First-principles data

1. Mn2Pd3As in P-3m1, double counting: fixed, kelvin: 600: PBEsol+DMFT at 600 K with a fixed double counting, paramagnetic calculated paramagnetic-phase band gap from dynamical mean-field theory 0.0 eV, largest dynamically screened local magnetic moment along a single axis in the paramagnetic phase (DMFT) 4.1 Bohr magnetons, maximum instantaneous local moment along a single axis (DMFT) 4.13 Bohr magnetons